Simulation summary

compound; space group; method; result
SrMnP₂O₇; P2₁/c, no. 14; r²SCAN+U; "mean Bader charge (Sr) 1.72 e; mean Bader charge (Mn) 1.59 e; mean Bader charge (P) 3.87 e; mean Bader charge (O) -1.58 e"
BaCaOsO₆; P312, no. 149; r²SCAN; "mean Bader charge (Ba) 1.70 e; mean Bader charge (Ca) 1.60 e; mean Bader charge (Os) 3.00 e; mean Bader charge (O) -1.05 e"